Calculated properties

Formula  Symmetry  System  Method  Calculated minimum direct band gap [eV]
cubic calcium scandium tantalum oxide Ca2ScTaO6  Fm-3m  -  LAK  3.968
Ge  P43212  -0.5% biaxial strain in the (001) plane  HSE06  1.048